oxygen vacancy near the a-HfO2/a-InGaZn4O7 interface, 0.2 Å into the a-HfO2 from interface 1 / HISS (remark: one site in one model; one charge is only metastable; the defect moves or rebonds away from this site; a lower structure may be missing; the same calculation in HSE06 missed its lab check) / (+2/0) charge transition level above the VBM of amorphous InGaZn4O7 5.21 eV
TiSi2 (Cmcm), slip by [100] on (001), between atomic planes 1.78 Å apart, axes a < c < b / RPBE on r²SCAN geometries (remark: not checked against measurements) / unstable stacking energy, atoms relaxed laterally as well as along the fault normal 1305 mJ/m²
gas-phase dissociative ionization e⁻ + c-C4H7F → C4H7⁺ (SMILES [CH]1CCC1) + F + 2 e⁻, parent molecule: fluorocyclobutane / CCSD(T)//ωB97X-D3(BJ) / thermochemical threshold at 0 K 11.88 eV
electron-attachment-induced fragmentation of vapor-phase WO3 into WO2⁻ and neutral O / r²SCAN-D4//ωB97X-D3(BJ) (remark: not checked against measurements) / thermochemical threshold at 0 K 4.27 eV
Rh(111) (clean surface), Cl atom (in C2H6ClSi; bonded to Si, and to Rh of the surface) of reacted SiMe2Cl2 (split into C2H6ClSi (on Rh) and Cl (on Rh)), adsorption density 1.01 nm⁻² / r²SCAN ΔSCF on r²SCAN+rVV10 geometries (remark: its lab check passed, but had no case like this; other products may be lower) / EB(Cl 2p3/2) (EF = 0, calibrated to one experimental line) 198.81 eV
methylated amorphous SiO2 (a model of SiOCH), with 2.8 Si-CH3 and 1.4 OH per nm², reaction O-H* + MoCl5 → O-MoCl4* + HCl at a full inhibitor layer of bis(dimethylamino)dimethylsilane (bound by SiMe2(NMe2)2 + H* → SiC4H12N* + C2H7N; 0.7 per nm²), 1.45 nm² cell / r²SCAN+rVV10 (remark: not checked against measurements; one patch of a glass that a learned potential made; the slab may have a lower form) / final-state energy with products adsorbed, relative to reactants at infinite separation 0.63 eV / overall reaction energy, separated reactants to separated products 0.90 eV
NH2-functionalized Si(100)-(2×1) with one NH2/H pair on each dimer, identically oriented throughout the row, reaction N-H* + AlMe2(OiPr) → N-AlMe(OiPr)* + CH4 (first ligand exchange), 1.18 nm² supercell / transition-state theory on rev-vdW-DF2//r²SCAN+rVV10 (remark: r2SCAN+rVV10 missed its lab check on barriers) / common logarithm of the rate coefficient in s⁻¹ for reaction from the adsorbed state at T = 100 °C -0.4 / common logarithm of the rate coefficient in s⁻¹ for reaction from the adsorbed state at T = 200 °C 2.4 / common logarithm of the rate coefficient in s⁻¹ for reaction from the adsorbed state at T = 300 °C 4.2 / common logarithm of the rate coefficient in s⁻¹ for reaction from the adsorbed state at T = 400 °C 5.5
oxidation of the Si–Si bond in the silicon cluster model SiH(SiH3)F-SiH3 by HO2⁻ in aqueous solution, 3 additional explicit water molecules, 1 M etchant, stepwise oxidation / ωB97M-V/SMD//B3LYP-D4 (remark: this method missed its lab check) / Eel(reactant complex) − Eel(separated reactants) -37.1 kJ mol⁻¹ / electronic energy of adduct IM1 with respect to the separated reactants -50.6 kJ mol⁻¹ / electronic energy of the second transition state relative to the separated reactants (Si-O forms and Si-O breaks) -47.6 kJ/mol / electronic energy of the second intermediate relative to the separated reactants (with the bond whole) -63.0 kJ/mol / electronic energy of the third transition state relative to the separated reactants (Si-O forms and Si-O breaks) -44.4 kJ/mol / Eel(INT3, adduct) − Eel(separated reactants) -95.1 kJ mol⁻¹
the gas-phase ligand exchange Rh(CH2CHCH2)3 + AlH3 → RhH(CH2CHCH2)2 + AlH2(CH2CHCH2) / ωB97X-D3(BJ) / molar entropy of the transition structure for elementary step 1 of 2 on the singlet PES relative to the separated reactants (298 K, 1 bar) -159.1 J/(mol K) / zero-point correction to the barrier measured from the separated reactants for step 1 of 2 on the singlet pathway 8.4 kJ mol⁻¹
a free-standing (100) film of 4 cation layers cut from non-polar orthorhombic (Pbcn) HfO2, indexed on a 4.9 × 5.7 × 5.2 Å cell, bare / HSE06 on r²SCAN+rVV10 geometries (remark: not checked against measurements; the k-mesh can miss a band edge) / ionisation energy (mean of both faces) 8.44 eV / E_vac − E_CBM averaged over both faces 2.98 eV / calculated VBM–CBM gap (counting any surface states) 5.5 eV
atomic O adsorbed on TiN(111), with a full layer of F in the places of the next N, 1.08/nm² coverage / RPBE (remark: an idealized termination; a bond of the surface opens) / shortest O(adsorbate)-Ti(surface) bond length 1.95 Å
Cu (No. 225), free-standing 0.62 nm thick (111) film, 3 layers of atoms, upper face decorated with ordered hydrogen adatoms (9 nm⁻²), J ∥ [10-1], T = 300 K / DFT-r2SCAN (remark: not checked against measurements) / ballistic conductance per unit width G/W 5.01 G₀/nm / area-normalized ballistic conductance 0.627 ×10¹⁵ S/m² / per-area ballistic conductance ratio (G/A)/(G/A)_bulk 0.534 / conductivity relative to bulk at the same constant relaxation time 0.394 / fraction of the adsorbate-free film's ballistic conductance along the same lattice direction 0.481
clean Cu(111) surface versus an a-HfO2 surface with 6.7 OH groups per nm², initial uptake of HfCl4 after the inhibitor diethyl sulfide (100 Pa; a full layer wherever it stays), precursor pressure of 10 Pa / transition-state theory on rev-vdW-DF2//r²SCAN+rVV10 (no better than guessing on published processes) (remark: this method missed its lab check on sticking probabilities; first steps on ideal surfaces, not a film's selectivity; one patch of a glass that a learned potential made; the limits are for a further step that takes 1 s or no time; this approach missed its lab check on selectivity; uptake on Cu(111) is rough; uptake on HfO2 may be too high) / lower bound on log10(r_uptake on Cu(111) / r_uptake on HfO2) at 150 °C -8.8 / lower bound on log10(r_uptake on Cu(111) / r_uptake on HfO2) at 250 °C -10.2 / lower bound on log10(r_uptake on Cu(111) / r_uptake on HfO2) at 350 °C -11.1 / upper bound on log10 of the uptake-rate ratio, Cu(111) to HfO2, at 150 °C 0.0 / upper bound on log10 of the uptake-rate ratio, Cu(111) to HfO2, at 250 °C 0.0 / upper bound on log10 of the uptake-rate ratio, Cu(111) to HfO2, at 350 °C -0.1
NH3* on Al/Co-terminated CoAl(110), surface cell area 0.91 nm² / RPBE//rev-vdW-DF2 (remark: not checked against measurements) / coverage-averaged adsorption energy at 1.1/nm², per adsorbate, negative when stable -0.49 eV / coverage-averaged adsorption energy at 2.2/nm², per adsorbate, negative when stable -0.41 eV / coverage-averaged adsorption energy at 3.3/nm², per adsorbate, negative when stable -0.31 eV / coverage-averaged adsorption energy at 4.4/nm², per adsorbate, negative when stable -0.25 eV / coverage-averaged adsorption energy at 5.5/nm², per adsorbate, negative when stable -0.13 eV / coverage-averaged adsorption energy at 6.6/nm², per adsorbate, negative when stable -0.02 eV
gaseous SiFClBr2, name: dibromochlorofluorosilane / ωB97M-V//ωB97X-D3(BJ) / first vertical ionization energy 11.14 eV / adiabatic IE 10.66 eV
wurtzite AlN with Sc on 33.3% of the cation sites, (0001) film at +1% biaxial strain, one quasi-random Al32Sc16N48 cell / DFT-r2SCAN (remark: the same calculation in r2SCAN+rVV10 missed its lab check) / ε∞ (E ⊥ c) 4.97 / ε∞ parallel to c 5.23
clean W(110) surface versus an a-SiO2 surface with 4.1 OH groups per nm², initial uptake of HfCl4 after the inhibitor N,N-dimethylaniline (100 Pa; a layer with a one-molecule gap in each cell wherever it stays), precursor pressure of 10 Pa / transition-state theory on r²SCAN+rVV10 (no better than guessing on published processes) (remark: this method missed its lab check on sticking probabilities; first steps on ideal surfaces, not a film's selectivity; one patch of a glass that a learned potential made; the slab has a lower form; this approach missed its lab check on selectivity; uptake on W(110) may be too high) / decadic logarithm of the uptake rate ratio r(W(110))/r(SiO2) at 150 °C 0.0 / decadic logarithm of the uptake rate ratio r(W(110))/r(SiO2) at 250 °C 0.0 / decadic logarithm of the uptake rate ratio r(W(110))/r(SiO2) at 350 °C 0.0
reaction Ru(C6H6)(chd)* → Ru(C6H6)* + chd* on Ru(0001) precovered with 7.5 O per nm², 1.59 nm² cell, chd: 1,3-cyclohexadiene / harmonic transition-state theory on optB88-vdW//rev-vdW-DF2 (remark: the same calculation in rev-vdW-DF2 missed its lab check on clean surfaces' barriers; may be too fast, as any rise to the separated fragments isn't counted) / log10 kf(200 °C) in s⁻¹ -22.4 / log10 kf(300 °C) in s⁻¹ -16.2 / log10 kf(400 °C) in s⁻¹ -11.9 / log10 γ (reaction probability per gas-phase collision with the surface, no blocking by the layer, 300 °C) -22.2
clean TiN(100) vs. a-SiO2 with 4.1 OH/nm², initial uptake of MoCl5 after the inhibitor (dimethylamino)trimethylsilane (100 Pa; a layer with a one-molecule gap in each cell wherever it stays), precursor pressure of 10 Pa / transition-state theory on rev-vdW-DF2//r²SCAN+rVV10 (no better than guessing on published processes) (remark: this method missed its lab check on sticking probabilities; first steps on ideal surfaces, not a film's selectivity; one patch of a glass that a learned potential made; the slab has a lower form; this approach missed its lab check on selectivity) / log10 of the uptake rate ratio, TiN(100) versus SiO2, 250 °C 8.4
NH adlayer on the Si-terminated Mo3Si(110) surface, surface cell area 1.35 nm² / rev-vdW-DF2 / work function of the adsorbate-covered surface at 8.9 per nm² 2.66 eV / Δq_Bader per adsorbate (mean, negative for electron gain) at 8.9 nm⁻² -1.25 e
β-Si3N4 (10-10) with surface densities of 4.5 nm⁻² for NH2 and 4.5 nm⁻² for NH, Cl atom (no bond to the surface; accepting 3 H bonds from N) of reacted HCl (split into Cl (with no bond to the surface) and H (on N)), adsorption density 0.76 nm⁻² / r²SCAN+rVV10 (remark: other products may be lower) / d_min(H···A) for H-bonds accepted from N 2.08 Å / height h above the top non-H atom of the adsorbate-free slab 0.6 Å
formation of Ir(SiH3)(CO)4 from IrH(CO)4 and SiH2 via gas-phase insertion / r²SCAN-D4//ωB97X-D3(BJ) (remark: the same calculation in ωB97M-V missed its lab check on transition metals' reaction enthalpies) / molar reaction enthalpy ΔrH at T = 298 K -283.7 kJ mol⁻¹
H loss from cyclo[C(CHCH)CHCHCHCH]* to the surface, giving cyclo[C(CHCH)CCHCHCH]* + H*, on Ir(211) / rev-vdW-DF2 (remark: this method missed its lab check) / activation energy (Ea) relative to the adsorbed reactant state 0.80 eV
cluster of 5 Ag atoms on Pt(111), unreacted adsorbed state / r²SCAN+rVV10 (remark: this method missed its lab check; the program warned about an electronic state) / energy of the heaped or upright form less the flat-lying form 0.73 eV